When Ge<sub>2</sub>Si<sub>2</sub>TaW (110) (P4/mmm) (4.6 Å thick film) is calculated with hybrid DFT (HSE06), the calculated band gap is 0.0 eV.
When SnHgS2 (P-3m1) is calculated with HSEsol, the calculated band gap is 0.5 eV.